Simulation summary

Task: estimate the DFT-r2SCAN result for SnPd$_{5}$Se (P4/mmm, No. 123).
Answer: absorption cross section per particle volume (C$_{abs}$/V) for a small sphere immersed in water, 400 to 700 nm 20 μm²/μm³ and absorption cross section per particle volume (C$_{abs}$/V) for a small sphere immersed in water, 700 to 1350 nm 5.0 μm²/μm³

Task: estimate the DFT-r2SCAN result for La2YPt2AgIn3 (Amm2).
Answer: absorption cross section per particle volume (C$_{abs}$/V) for a small sphere immersed in water, 400 to 700 nm 17 μm²/μm³ and absorption cross section per particle volume (C$_{abs}$/V) for a small sphere immersed in water, 700 to 1350 nm 4.5 μm²/μm³

Q: What does DFT-r2SCAN give for Y$_{6}$As$_{5}$P (C2/m, No. 12)?
A: The absorption cross section per particle volume (C$_{abs}$/V) for a small sphere immersed in water, 400 to 700 nm is 12 μm²/μm³ and the absorption cross section per particle volume (C$_{abs}$/V) for a small sphere immersed in water, 700 to 1350 nm is 3.8 μm²/μm³.

Q: What does DFT-r2SCAN give for Zn$_{5}$Cu$_{5}$Ca$_{2}$ (Pmmm, No. 47)?
A: The absorption cross section per particle volume (C$_{abs}$/V) for a small sphere immersed in water, 400 to 700 nm is 30 μm²/μm³ and the absorption cross section per particle volume (C$_{abs}$/V) for a small sphere immersed in water, 700 to 1350 nm is 2.3 μm²/μm³.

Q: What does DFT-r2SCAN give for Pt$_{2}$TiMg (P4/mmm, No. 123)?
A: The absorption cross section per particle volume (C$_{abs}$/V) for a small sphere immersed in water, 400 to 700 nm is 18 μm²/μm³ and the absorption cross section per particle volume (C$_{abs}$/V) for a small sphere immersed in water, 700 to 1350 nm is 3.9 μm²/μm³.

Task: estimate the DFT-r2SCAN result for AgNi$_{4}$Y$_{2}$Ge$_{3}$ (P-4m2, No. 115).
Answer: absorption cross section per particle volume (C$_{abs}$/V) for a small sphere immersed in water, 400 to 700 nm 23 μm²/μm³ and absorption cross section per particle volume (C$_{abs}$/V) for a small sphere immersed in water, 700 to 1350 nm 6.9 μm²/μm³

Task: estimate the DFT-r2SCAN result for SnPdSc$_{4}$O (Cmcm, No. 63).
Answer: absorption cross section per particle volume (C$_{abs}$/V) for a small sphere immersed in water, 400 to 700 nm 18 μm²/μm³ and absorption cross section per particle volume (C$_{abs}$/V) for a small sphere immersed in water, 700 to 1350 nm 6.0 μm²/μm³

Q: What does DFT-r2SCAN give for Al$_{5}$Zr$_{3}$ (I4/mmm, No. 139)?
A: The absorption cross section per particle volume (C$_{abs}$/V) for a small sphere immersed in water, 400 to 700 nm is 12 μm²/μm³ and the absorption cross section per particle volume (C$_{abs}$/V) for a small sphere immersed in water, 700 to 1350 nm is 4.5 μm²/μm³.

Q: What does DFT-r2SCAN give for Pt$_{5}$Y (P6/mmm, No. 191)?
A: The absorption cross section per particle volume (C$_{abs}$/V) for a small sphere immersed in water, 400 to 700 nm is 15 μm²/μm³ and the absorption cross section per particle volume (C$_{abs}$/V) for a small sphere immersed in water, 700 to 1350 nm is 4.0 μm²/μm³.

Q: What does DFT-r2SCAN give for MgCoAl4 (Pmma)?
A: The absorption cross section per particle volume (C$_{abs}$/V) for a small sphere immersed in water, 400 to 700 nm is 8.5 μm²/μm³ and the absorption cross section per particle volume (C$_{abs}$/V) for a small sphere immersed in water, 700 to 1350 nm is 3.8 μm²/μm³.

Task: estimate the DFT-r2SCAN result for AlIn$_{2}$ (C2/c, No. 15).
Answer: absorption cross section per particle volume (C$_{abs}$/V) for a small sphere immersed in water, 400 to 700 nm 3.5 μm²/μm³ and absorption cross section per particle volume (C$_{abs}$/V) for a small sphere immersed in water, 700 to 1350 nm 0.98 μm²/μm³

Q: What does r2SCAN+rVV10 give for IrNi$_{2}$Te$_{6}$ (C2/m, No. 12)?
A: The absorption cross section per particle volume (C$_{abs}$/V) for a small sphere immersed in water, 400 to 700 nm is 19 μm²/μm³ and the absorption cross section per particle volume (C$_{abs}$/V) for a small sphere immersed in water, 700 to 1350 nm is 4.3 μm²/μm³.

Q: What does r2SCAN+rVV10 give for Ca2BiAs (P4/mmm)?
A: The absorption cross section per particle volume (C$_{abs}$/V) for a small sphere immersed in water, 400 to 700 nm is 36 μm²/μm³ and the absorption cross section per particle volume (C$_{abs}$/V) for a small sphere immersed in water, 700 to 1350 nm is 1.4 μm²/μm³.

Q: What does DFT-r2SCAN give for AlGa$_{2}$Y$_{2}$ (Immm, No. 71)?
A: The absorption cross section per particle volume (C$_{abs}$/V) for a small sphere immersed in water, 400 to 700 nm is 17 μm²/μm³ and the absorption cross section per particle volume (C$_{abs}$/V) for a small sphere immersed in water, 700 to 1350 nm is 5.8 μm²/μm³.

Task: estimate the DFT-r2SCAN result for CrCa$_{2}$H$_{6}$ (Fm-3m, No. 225).
Answer: absorption cross section per particle volume (C$_{abs}$/V) for a small sphere immersed in water, 400 to 700 nm 2.5 μm²/μm³ and absorption cross section per particle volume (C$_{abs}$/V) for a small sphere immersed in water, 700 to 1350 nm 0.67 μm²/μm³

Q: What does DFT-r2SCAN give for PdRh$_{4}$ (Immm, No. 71)?
A: The absorption cross section per particle volume (C$_{abs}$/V) for a small sphere immersed in water, 400 to 700 nm is 6.8 μm²/μm³ and the absorption cross section per particle volume (C$_{abs}$/V) for a small sphere immersed in water, 700 to 1350 nm is 1.4 μm²/μm³.